Computed values

Within DFT-r2SCAN, the Nb16Co16AlGe12Si3(100) surface (space group I-43m) (without spin polarization) is found to have a surface formation energy of 2.7 J m-2.
orthorhombic Ag2SO4 (space group Fddd) was studied in G0W0 from r2SCAN (with r2SCAN's spin-orbit coupling added), where its computed smallest direct gap from G0W0 with spin-orbit coupling equals 3.93 eV and its computed ΔEg (direct minus fundamental, SOC-corrected G0W0) equals 0.30 eV.